Rb2GeB4O9 (space group P21, No. 4)
functional: r2SCAN shifted to the HSE06 gap
RI at 589 nm (along b): 1.55
refractive index at 21° from [001] at a wavelength of 589 nm: 1.57
refractive index n at 21° from [100] (λ = 589 nm): 1.58

Mn3W(PO4)6 (space group R3, No. 146)
functional: r2SCAN+U shifted to the HSE06 gap
ordinary-ray index of refraction at a wavelength of 589 nm: 2.10
index of refraction along c at a wavelength of 589 nm: 2.09

BeZnSi2As4 (space group I-4, No. 82)
functional: r2SCAN shifted to the HSE06 gap
ordinary-ray index of refraction at a wavelength of 589 nm: 3.53
index of refraction along c at a wavelength of 589 nm: 3.57

ordered Cd0.5Zn0.5O (space group Pna21, No. 33)
functional: r2SCAN shifted to the HSE06 gap
refractive index along the a axis at 589 nm: 2.23
RI at 589 nm (along b): 2.24
index of refraction along c at a wavelength of 589 nm: 2.32

C32H40N2S2 (space group P-1, No. 2)
functional: r2SCAN+rVV10 shifted to the HSE06 gap
n(589 nm) at 41° from the b axis: 1.60
refractive index n at 36° from [100] (λ = 589 nm): 1.92
refractive index at 39° from [001] at a wavelength of 589 nm: 2.83

In3ZrF7 (space group P1, No. 1)
functional: r2SCAN+rVV10 shifted to the HSE06 gap
n(589 nm) at 41° from the b axis: 2.06
n(589 nm) at 51° from the b axis: 2.22
refractive index n at 35° from [100] (λ = 589 nm): 2.29

LaAsO3 (space group P21/c, No. 14)
functional: r2SCAN shifted to the HSE06 gap
refractive index n at 9° from [100] (λ = 589 nm): 2.00
RI at 589 nm (along b): 2.05
589 nm index of refraction with vibration direction nearly normal to (001): 2.08

Rb3Fe(PO4)2 (space group C2/m, No. 12)
functional: r2SCAN+U shifted to the HSE06 gap
refractive index at 3° from [001] at a wavelength of 589 nm: 1.74
refractive index at 589 nm nearly parallel to a*: 1.77
principal refractive index at 589 nm approximately along b*: 1.77

Na3Tl3MnBr8 (space group R-3m, No. 166)
functional: r2SCAN+U+rVV10 shifted to the HSE06 gap
ordinary-ray index of refraction at a wavelength of 589 nm: 1.95
index of refraction along c at a wavelength of 589 nm: 2.06

Er(SO4)(OH) (space group P21/c, No. 14)
functional: r2SCAN shifted to the HSE06 gap
RI at 589 nm (along b): 1.71
refractive index n at 59° from [100] (λ = 589 nm): 1.71
refractive index at 17° from [001] at a wavelength of 589 nm: 1.72

C15H18N4O3 (space group P21, No. 4)
functional: r2SCAN+rVV10 shifted to the HSE06 gap
refractive index n at 22° from [100] (λ = 589 nm): 1.68
RI at 589 nm (along b): 1.69
refractive index at 27° from [001] at a wavelength of 589 nm: 1.88

Fr2Li2SiO4 (space group P-1)
functional: r2SCAN shifted to the HSE06 gap
n(589 nm) at 50° from the b axis: 1.74
refractive index n at 20° from [100] (λ = 589 nm): 1.76
n(589 nm) at 41° from the b axis: 1.77

TiSe2O5 (space group C2/c, No. 15)
functional: r2SCAN+U+rVV10 shifted to the HSE06 gap
RI at 589 nm (along b): 2.18
refractive index at 5° from [001] at a wavelength of 589 nm: 2.61
refractive index at 589 nm nearly parallel to a*: 2.83

Tl2CuMnCl6 (space group I4/m, No. 87)
functional: r2SCAN+U shifted to the HSE06 gap
ordinary-ray index of refraction at a wavelength of 589 nm: 3.04
index of refraction along c at a wavelength of 589 nm: 2.28

ordered CsScTe0.5Se1.5 (space group P3m1, No. 156)
functional: r2SCAN+rVV10 shifted to the HSE06 gap
ordinary-ray index of refraction at a wavelength of 589 nm: 2.96
index of refraction along c at a wavelength of 589 nm: 2.60

TlCdAsBr6 (space group P312, No. 149)
functional: r2SCAN+rVV10 shifted to the HSE06 gap
ordinary-ray index of refraction at a wavelength of 589 nm: 2.40
index of refraction along c at a wavelength of 589 nm: 2.41